Simulation summary

single Cu atom adsorbed on Ru(0001) at a biaxial strain of −1.5% by RPBE (remark: not checked against measurements) -> hopping diffusion barrier in the easiest direction 0.093 eV
gas-phase reaction CH4 → CH3 + H by a collision-limit estimate on CCSD(T)//PBE0-D3(BJ) with Lindemann falloff (remark: not checked against measurements) -> log10 of an upper bound on the rate constant in s⁻¹ (300 °C, in 100 Pa of N2) -26.6
reaction Mo(N(CH3)2)* + H* → Mo* + HN(CH3)2* on Si-terminated tetragonal MoSi2(112) by harmonic transition-state theory on RPBE//rev-vdW-DF2 (remark: the saddle is only one stage's, and another may be higher; DFT didn't follow the whole path) -> log10 of the forward rate constant in s⁻¹ (200 °C, per site at unit coverages) -0.6, log10 of the forward rate constant in s⁻¹ (300 °C, per site at unit coverages) 2.0, log10 of the forward rate constant in s⁻¹ (400 °C, per site at unit coverages) 3.7, log10 of the backward rate constant in s⁻¹ (300 °C, per site at unit coverages) 7.9
H-covered tetragonal WSi$_{2}$(112) surface with Si termination (atomic H adlayer), surface cell area 1.24 nm² by rev-vdW-DF2 (remark: the surface itself rearranges; may be far too high, as forms that rebuild the surface were set aside) -> work function (23.3 per nm²) 4.64 eV, mean Bader charge per adsorbate (23.3 per nm²) -0.56 e
gaseous S(O)H2, name: dihydridooxosulfur by r2SCAN-D4//ωB97X-D3(BJ) (remark: this method's mean absolute error is over its lab check's limit) -> vertical ionization energy 10.06 eV
β-Si3N4(0001) with 6.0 NH2 and 6.0 NH per nm², band of the antisymmetric Si-N stretch of NH bonded to two Si (one mode per cell) at the reacting site after the step N-H* + SiH2I2 → N-SiH2I* + HI, 1.5 nm² cell by rev-vdW-DF2 (remark: the product may have lower forms) -> mean length of the stretching bonds 1.711 Å
[1-10](111) symmetrical tilt boundary in rutile-type TiO$_{2}$ by GGA-PBEsol (remark: not checked against measurements; may depend on the cell's size) -> grain boundary energy 0.618 J/m²
Al (Fm-3m), A step (close-packed, with a square microfacet) on the (111) surface, unreconstructed, one layer high, from the vicinal (557) surface with terraces 13.9 Å wide, for the Al atom with 7 neighbours within 3.41 Å by GGA-PBEsol -> outward displacement from the bulk site (normal to the vicinal surface) -0.08 Å, mean change in its bond lengths from the bulk -1.0 %
amorphous In-Ga oxide (In:Ga = 1:1), hydroxyl's O at interstitial H (charge +1) by r2SCAN ΔSCF (remark: a learned potential made the glass; without the cell's charged background, about 0.2 eV higher per unit of positive charge; some sites include a lasting rearrangement of the glass) -> core-level O 1s binding-energy shift (relative to its element's mean in the defect-free film, mean over the 4 sites where it's bonded to 1 In and 1 Ga) 1.10 eV
isolated Si adatom on O-terminated TiN(111) (a full O monolayer in place of the next N layer) by RPBE (remark: the same calculation in r2SCAN+rVV10 missed its lab check on barriers; an idealized termination) -> hopping diffusion barrier in the easiest direction 0.227 eV
C2/m β-Ga$_{2}$O$_{3}$ as a free-standing (001) film of 6 cation layers, 2×1 slab with H$_{2}$O adsorbed on both sides, 2 per 37 Å² on each, indexed to a 12.2 × 3.0 × 5.8 Å cell by r2SCAN+rVV10 (remark: not checked against measurements; sensitive to the arrangement of H; the k-mesh can miss a band edge) -> ionisation energy (mean of both faces) 7.07 eV, electron affinity (mean of both faces) 3.80 eV, computed band gap (counting any surface states) 3.27 eV
4H-SiC(0001), with one H on each top Si atom, after adsorbing 6.1 HF per nm², removal of one surface atom as SiF3(g), 0.98 nm² surface cell by RPBE//r2SCAN+rVV10 (remark: not checked against measurements; a rebuilt layer, which a real surface needn't reach; an upper bound; on the hexagonally stacked one of this polytype's two terraces) -> removal energy (at the easiest site found, with any ligands taken from the surface) 2.59 eV
Sr1 Tl1 (Pm-3m), r²SCAN geometry by r2SCAN + SOC -> ballistic conductance per area (across the (001) plane) 0.408 ×10¹⁵ S/m², ballistic conductance per area (across the (110) plane) 0.499 ×10¹⁵ S/m², ballistic conductance per area (across the (111) plane) 0.545 ×10¹⁵ S/m²
hydroxylated α-Al2O3(0001), with 15.3 bridging OH per nm², band of the bend of OH bonded to two Al (the lower in wavenumber of 2 such; one mode per cell) at the reacting site before the step O-H* + SiH3(NSi2H6) → O-SiH3* + disilazane, 1.4 nm² cell by GGA-PBEsol (remark: such values missed their lab check in r2SCAN+rVV10; less sure, as it couples to atoms that were held) -> harmonic wavenumber 751 cm-1
anatase TiO2 with 2 Er for Ti and 1 O vacancy in 12 formula units, lowest arrangement found, stress-free, space group P1, the ideal anatase cell's axes a ≤ b by r2SCAN+rVV10 (remark: not checked against measurements; includes local shifts around the defects) -> mean polar displacement of Ti along a 0.010 Å, mean polar displacement of Ti along b 0.012 Å, mean polar displacement of Ti along c 0.007 Å
Al/Co-terminated CoAl(110) with adsorbed CH$_{3}$F by detailed balance with unit sticking on rev-vdW-DF2 (remark: this method missed its lab check on binding energies) -> log10 of the desorption rate constant in s⁻¹ (200 °C) 12.4, log10 of the desorption rate constant in s⁻¹ (300 °C) 12.6, log10 of the desorption rate constant in s⁻¹ (400 °C) 12.7
AbA BaB AcA-stacked MoS$_{2}$/MoS$_{2}$/WS$_{2}$ heterotrilayer (bottom layer first), site letters run upward, cations lowercase and anions uppercase, layers constrained to equal in-plane lattice constants by rev-vdW-DF2 (remark: not checked against measurements) -> lattice constant 3.166 Å, interlayer binding energy (per interface) 22.62 meV/Å², electrostatic potential step (vacuum above minus below) -25.4 mV, out-of-plane 2D polarization (positive upward) -0.225 pC/m
amorphous mixed oxide of indium, gallium and zinc in the atomic proportions 1:1:4, H atom (of a hydroxyl; nearest O at 0.973 and 2.60 Å; its O has Zn at 1.98 Å (which has 5 O), Zn at 1.99 Å (4 O)) at interstitial H (charge -1; as a hydroxyl; nearest metals Zn at 2.2 Å, Zn at 2.4 Å, Zn at 2.4 Å, Ga at 2.6 Å and In at 2.9 Å) by r²SCAN (remark: such values missed their lab check, which had only other elements; a learned potential made the glass; it may ionize in a larger cell; metals trap two of the electrons, and in HSE06 such forms are almost never as stable as charge +1) -> quadrupole coupling C_Q of ²H 0.278 MHz, field-gradient asymmetry η 0.04
Si$_{0.5}$Ge$_{0.5}$(100)-2×1 with one H saturating the dangling bond of each dimer atom, etch step (*Ge)(*GeH)(*Si)SiH + HCl(g) → (*GeH)(*Si)SiHCl + *GeH (HCl breaking the Si-Ge back bond), initial coordination shell of Si: H at 1.49 Å, Si at 2.36 Å, two Ge at 2.40 and 2.45 Å, rupture of the 2.40 Å bond, supercell area 1.22 nm² by r2SCAN+rVV10 (remark: not checked against measurements; one random arrangement of the alloy) -> adsorption energy before reaction (negative if bound) -0.20 eV, reaction energy (from the separated reactants to the product) -0.08 eV
amorphous InGaZnO4 with 6.9 OH per nm², reaction Ru(tmm)(CO)3 → Ru(tmm)(CO)2* + CO (Ru(tmm)(CO)3 = tricarbonyl(trimethylenemethane)ruthenium), 1.16 nm² cell, gas at 10 Pa by transition-state theory on ωB97M-V//r2SCAN+rVV10 (remark: r2SCAN+rVV10 missed its lab check on sticking probabilities; one patch of a glass that a learned potential made; the slab has a lower form; with estimated vibrations) -> Arrhenius activation energy of the reaction from the adsorbed state (250 °C) 1.37 eV, log10 of the rate constant of the reaction from the adsorbed state in s⁻¹ (250 °C) -0.5, log10 of the reverse rate constant in s⁻¹ (250 °C) 7.8, log10 of the reaction probability per collision (250 °C) -11.0
overlayer of N(CH$_{3}$)$_{2}$ on Si-terminated C49-TiSi$_{2}$(021) (a < c < b setting), surface cell area 1.36 nm² by RPBE//rev-vdW-DF2 (remark: not checked against measurements) -> mean formation energy per adsorbate (5.2 per nm², against CH4(g), NH3(g) and H2(g)) 2.67 eV, mean formation energy per adsorbate (5.9 per nm², against CH4(g), NH3(g) and H2(g)) 3.00 eV
wurtzite CdSe, Na$_{\mathrm{i}}$ by r2SCAN+rVV10 with HSE06 band edges + a hydrogenic model with r2SCAN's band mass (remark: a lower state may be missing; spin-orbit coupling matters here, and is left out) -> transition level above valence band (+1/0) 1.57 eV, transition level below conduction band (+1/0) 0.02 eV
exit-channel complex of the gas-phase BBr$_{3}$ + AlH$_{3}$ → BHBr$_{2}$ + AlH$_{2}$Br ligand exchange, 2S+1 = 1 by PBE0-D3(BJ)//ωB97X-D3(BJ) (remark: not checked against measurements) -> enthalpy at 298 K relative to the separated reactants -226.3 kJ/mol
a Si dangling bond (backed by three Si) near the interface of HfSiO4 on Si(001), 0.6 Å into the Si from interface 1, the upper (001) face of Si against HfSiO4, total charge 0, reaction: Si-H → bare Si + H in a nearby bond by RPBE (remark: one path at one site in one model; the same calculation in HSE06 missed its lab check) -> forward barrier 2.28 eV, reverse barrier 0.82 eV, reaction energy (final less initial state) 1.45 eV
gas-phase dissociative ionization e⁻ + GaMe2(SiH3) → GaMe2⁺ + SiH3 + 2 e⁻ by B2GP-PLYP-D3(BJ)//ωB97X-D3(BJ) (remark: not checked against measurements) -> thermochemical threshold energy at 0 K 8.81 eV
the gas-phase reaction ZrCl3 → ZrCl2 + Cl by rev-vdW-DF2//PBE0-D3(BJ) (remark: not checked against measurements; a ground state's spin is unsure) -> reaction enthalpy at 298 K 517.7 kJ/mol
monoclinic ZrO$_{2}$, Pt$_{\mathrm{Zr}}$, charge -2, atom: O with 3 Zr at 2.04 to 2.16 Å, 3.1 Å from the defect by HSE06 ΔSCF on r2SCAN geometries (remark: such values missed their lab check) -> core-level O 1s binding-energy shift (relative to the same site in the perfect crystal) -1.16 eV, core-level O 1s binding-energy shift (relative to the mean over O's sites in the perfect crystal) -0.91 eV
diffusion of the Sc vacancy along the coincidence interface of Al3Sc(111) with N-terminated WC-type TaN(0001), matched at 1:4 surface cells, rotated by 0°, TaN strained by -1.6% and -1.6% by r²SCAN (remark: this method missed its lab check; an idealized interface) -> segregation energy from the same defect in bulk Al3Sc (negative if bound) -0.67 eV
the gas-phase reaction BH2(nPr) → BH + C3H8 by CCSD(T)//PBE0-D3(BJ) (remark: not checked against measurements) -> activation enthalpy at 298 K (one step) 381.6 kJ/mol
amorphous ternary oxide containing indium and zinc in a mole ratio of 1 to 5, In atom (neighbours O at 2.11, 2.12, 2.17, 2.20 and 2.26 Å; nearest metal In at 3.10 Å; 5.67 Å from the defect) at an O vacancy (charge +1; the missing O was bonded to 3 In; nearest metals In at 1.9 Å, In at 2.2 Å, In at 2.9 Å, Zn at 3.1 Å and Zn at 3.2 Å) by LAK on r2SCAN geometries (remark: a learned potential made the glass; it may ionize in a larger cell; this form is never the stable one in HSE06) -> net s spin on the atom (in its PAW sphere) 0.001 electrons, net p spin on the atom (in its PAW sphere) 0.000 electrons, net d spin on the atom (in its PAW sphere) 0.000 electrons
the reaction CHCHCHCC* → CHCHCH* + C2* on Ni/Si-terminated NiSi(111) by rev-vdW-DF2 -> C-C distance in the transition state (breaking bond) 2.18 Å, magnitude of the transition state's imaginary frequency (rigid slab) 289 cm-1, net Bader charge on the adsorbate in the transition state -3.99 e, zero-point correction to the forward barrier -0.07 eV
pair of neutral Mn and Hg atoms in vacuum, lowest-energy spin-unrestricted solution found by scalar-relativistic CCSD(T) (remark: unlike r2SCAN's) -> net number of unpaired spins (0.8 Å apart) 1